Simulation summary

Compound & Case & Functional & Remark & Cu 2p3/2 binding energy (referenced to the Fermi level, calibrated to one measured line) [eV] & Cu 2p3/2 core-level shift with respect to the substrate line [eV] \\
\hline
pristine Cu(111) & surface Cu atom (bonded to 9 Cu, and to O of the adsorbate; 0.1 Å above the adsorbate-free surface's top heavy atom) beside intact adsorbed SiMe3(OMe), adsorbed at an areal density of 1.14/nm² & PBEsol ΔSCF on r²SCAN+rVV10 geometries & its lab check passed, but had no case like this & 932.40 & -0.42 \\